Calculated properties

Within DFT-LDA, Te-site Se (site 2 of 4) in CdHg2Te3 (Pmm2, no. 25) (1/12 substitution) is found to have a computed energy of the lowest unoccupied state relative to the highest occupied state of 0.000 eV. Ni substituting for Al (6-fold site) in Al2SiO5 (Pnnm) (1 in 8) was studied in mBEEF, where its computed energy of the lowest unoccupied state relative to the highest occupied state equals 1.454 eV. Within WC, Pb substituting for P in Cu3PSe4 (Pmn21) (1 in 4) is found to have a computed energy of the lowest unoccupied state relative to the highest occupied state of 0.000 eV. Bi-site Ge in Ga2AsBi (I-42d, no. 122) (25% Ge doping) was studied in r2SCAN+SOC, where its computed energy of the lowest unoccupied state relative to the highest occupied state equals 0.000 eV. Within r2SCAN+D4, Se-site Br in Cd2Hg2SeTe3 (Pm, no. 6) (16.7% Br doping) is found to have a computed energy of the lowest unoccupied state relative to the highest occupied state of 0.000 eV. Within DFT (PBEsol), the neutral P vacancy (next to 1 P) in InGaP2 (R-3m, no. 166) (32-atom simulation cell) is found to have a computed energy of the lowest unoccupied state relative to the highest occupied state of 0.000 eV. Within HSE06 hybrid DFT, Hg-site Cd (next to 1 S and 3 Se) in Hg3SSe2 (Cm, no. 8) (1/18 substitution) is found to have a computed energy of the lowest unoccupied state relative to the highest occupied state of 0.149 eV. Mg2YBiO6 (R3) was studied in DD-r2SCANH, where its computed energy of the lowest unoccupied state relative to the highest occupied state equals 4.321 eV. Within DD-r2SCANH, vanadium-site Cr in V2CdCl6 (C2/m, no. 12) (1/6 substitution) (remark: not the ground state) is found to have a computed energy of the lowest unoccupied state relative to the highest occupied state of 3.821 eV, a net spin magnetization integrated over the cell of 19 μB and a maximum atom-resolved spin moment of 3.793 μB. Within HSE06 hybrid DFT, a neutral O vacancy in Na2TlNbO4 (I-42m) (32-atom cell) is found to have a computed energy of the lowest unoccupied state relative to the highest occupied state of 2.163 eV. S-site N in Hg3STe2 (I-4m2, no. 119) (1/5 substitution) was studied in DFT (PBEsol), where its computed energy of the lowest unoccupied state relative to the highest occupied state equals 0.000 eV. Within HSE06 hybrid DFT, Sn-site Al in Pb5SnS5Te (P3m1, no. 156) (1/4 substitution) is found to have a computed energy of the lowest unoccupied state relative to the highest occupied state of 0.000 eV.